Ti2CSb in R-3m / r2SCAN / volume-normalised absorption cross-section of a small spherical particle in water over 400–700 nm: 17 μm²/μm³ / volume-normalised absorption cross-section of a small spherical particle in water over 700–1350 nm: 5.7 μm²/μm³
Zr5Ir2 intermetallic in C2/c / r2SCAN / volume-normalised absorption cross-section of a small spherical particle in water over 400–700 nm: 15 μm²/μm³ / volume-normalised absorption cross-section of a small spherical particle in water over 700–1350 nm: 4.3 μm²/μm³
zirconium aluminum arsenide Zr2AlAs in Amm2 / r2SCAN / volume-normalised absorption cross-section of a small spherical particle in water over 400–700 nm: 15 μm²/μm³ / volume-normalised absorption cross-section of a small spherical particle in water over 700–1350 nm: 6.0 μm²/μm³
Rh2CrAl intermetallic in P4/mmm / r2SCAN / volume-normalised absorption cross-section of a small spherical particle in water over 400–700 nm: 14 μm²/μm³ / volume-normalised absorption cross-section of a small spherical particle in water over 700–1350 nm: 5.2 μm²/μm³
Ti4CuGa in Cmmm / r2SCAN / volume-normalised absorption cross-section of a small spherical particle in water over 400–700 nm: 14 μm²/μm³ / volume-normalised absorption cross-section of a small spherical particle in water over 700–1350 nm: 3.9 μm²/μm³
Ca6Sn2NSe in Fm-3m / r2SCAN+rVV10 / volume-normalised absorption cross-section of a small spherical particle in water over 400–700 nm: 9.1 μm²/μm³ / volume-normalised absorption cross-section of a small spherical particle in water over 700–1350 nm: 5.1 μm²/μm³
MgAu3Zn intermetallic in P21/m / r2SCAN / volume-normalised absorption cross-section of a small spherical particle in water over 400–700 nm: 21 μm²/μm³ / volume-normalised absorption cross-section of a small spherical particle in water over 700–1350 nm: 2.2 μm²/μm³
Zr2Rh3Si4 in Cmce / r2SCAN / volume-normalised absorption cross-section of a small spherical particle in water over 400–700 nm: 15 μm²/μm³ / volume-normalised absorption cross-section of a small spherical particle in water over 700–1350 nm: 4.4 μm²/μm³